Task: estimate the LAK on r²SCAN geometries result for an O atom (bonded to 1 In, 2 Ga and 1 Zn at 1.88 to 2.14 Å) in amorphous InGaZnO$_4$ (undefected host, quenched structure no. 8) (remark: such values missed their lab check; a learned potential made the glass).
Answer: C_Q(¹⁷O) -1.94 MHz